Simulation summary

3C-SiC (F-43m) with Ge on 3.12% of the Si sites (1.5×10²¹ cm⁻³), periodic array of neutral dopants, at the undoped r2SCAN lattice, no spin-orbit coupling | HSE06 on r2SCAN geometries (remark: this method missed its lab check) | calculated change in the band gap on doping (between the host-like band edges) 0.010 eV
quartz (SiO2) (P3221), Be_Si defect, total magnetic moment 1 μB for q = -1 and 0 μB for q = -2 | HSE (remark: such values missed their lab check) | emission width at 0 K (electron capture at charge -1) 0.70 eV | emission width at 0 K (hole capture at charge -2) 0.50 eV